Q: What does PBE0-D3(BJ)//ωB97X-D3(BJ) give for the gas-phase ion-pair formation e⁻ + WHEt5 → WHEt4⁺ (rearranged) + C2H5⁻ + e⁻ (remark: not checked against measurements; a ground state's spin is unsure)?
A: The 0 K thermochemical limit for the reaction is 7.86 eV.

Q: What does r2SCAN give for a Ga atom (bonded to 5 O; 3.52 Å from the defect) at interstitial H (charge -1; as H on metal; nearest metals Zn at 1.6 Å, Zn at 1.8 Å, Zn at 2.9 Å, In at 3.3 Å and Ga at 3.5 Å) in a-In–Ga–Zn–O with cation ratio In:Ga:Zn = 1:2:1 (remark: such values missed their lab check; a learned potential made the glass; usually not the lowest form at this charge; includes a lasting rearrangement of the glass)?
A: The C_Q (e²qQ/h) of ⁷¹Ga is -16.2 MHz and the EFG asymmetry parameter η is 0.68.

Q: What does r2SCAN-D4/SMD//B3LYP-D4 give for the reaction in water in which HO$_2$⁻ retains its O–O bond while cleaving the Hf–O bond of a Hf(OH)$_3$-OHf(OH)$_3$ cluster used to model HfO$_2$ (3 additional explicit water molecules, 1 M etchant, pathway in which the metal first binds the incoming group) (remark: this method missed its lab check; the change with temperature is unreliable; the metal has fewer neighbors than in many solids, so may react far more easily than its film; the metal may hold too few waters; ωB97M-V's barriers on metals are below measured ones; forms with a further bridge, which can be much lower, were left out)?
A: The log10 k (Eyring, per bond, k in s⁻¹, 80 °C, 1 M etchant) is 6.8.

Task: estimate the r2SCAN result for an In atom (bonded to 5 O; 3.22 Å from the defect) at interstitial H (charge -1; as H on metal; nearest metals In at 1.7 Å, In at 3.1 Å, In at 3.1 Å, In at 3.2 Å and In at 3.5 Å) in amorphous In$_2$O$_3$ (remark: such values missed their lab check, which had only other elements; a learned potential made the glass; usually not the lowest form at this charge; includes a lasting rearrangement of the glass).
Answer: quadrupole coupling constant C_Q of ¹¹⁵In 364 MHz and EFG asymmetry parameter η 0.68

Q: What does HSE06 on r2SCAN+rVV10 geometries give for a bilayer of GaSe-type GaInS2 (S-In-Ga-S from the bottom) on SnS2 in AbC AccA stacking (stacking listed bottom to top, anions in uppercase, layers strained to a common in-plane lattice constant) (remark: not checked against measurements)?
A: The calculated bandgap is 2.08 eV.

Task: estimate the PBEsol on r2SCAN+rVV10 geometries result for a shorted capacitor of polar (Pca21) Hf0.5Zr0.5O2 (001) between Mo(110) electrodes (8 cation planes thick, ordered alloy, bcc Mo strained to fit the film, abrupt single-domain model, polarization counted from cubic fluorite, polarized from bottom to top, with one added H atom between cation planes 2 and 3 from the bottom, one per 79 Å², neutral cell) (remark: not checked against measurements).
Answer: defect formation energy of the additional H, from H$_2$ at 0 K, without corrections 0.99 eV

Task: estimate the TASK result for an O vacancy with added N near the interface of amorphous SiO2 on amorphous InGaZnO4 (1.3 Å into the amorphous InGaZnO4 from interface 1) (remark: one site in one model; shallow levels aren't counted; the passivant doesn't stay bonded at the defect; includes a wider rearrangement of the stack; a more oxidized form may be more stable).
Answer: stable charge state at the VBM of amorphous InGaZnO$_4$ 5 e

Task: estimate the DD-PBE0 on HSE06 geometries result for substitutional Sr on the Hf site paired with substitutional Ti on the Hf site (Sr$_\text{Hf}$–Ti$_\text{Hf}$) in monoclinic HfO$_2$ (P2$_1$/c) (charge -1, spin 1/2, about C1 symmetry, nucleus: Sr with 7 O at 2.27 to 2.55 Å, part of the defect, 4.45 Å from the atom with the most spin) (remark: this charge is never the stable one; the isotropic part lacks core polarization).
Answer: ⁸⁷Sr Fermi contact constant a -8.02 MHz and axial hyperfine constant b(⁸⁷Sr) (with A∥ = a + 2b) -2.16 MHz